Sn2InAu [No. 99]
functional: MACE-MPA-0 (machine-learned potential)
elastic constant C44: 9.05 GPa
Poisson's ratio (Hill average): 0.439
longitudinal speed of sound in a polycrystal: 2.582 km/s
transverse speed of sound in a polycrystal: 0.854 km/s
elastic Debye temperature: 99.43 K

Al2AgLiTe4 [No. 82]
functional: PET-OMAD-S (machine-learned potential)
elastic constant C44: 20.39 GPa
Poisson's ratio (Hill average): 0.327
longitudinal speed of sound in a polycrystal: 3.449 km/s
transverse speed of sound in a polycrystal: 1.748 km/s
elastic Debye temperature: 188.6 K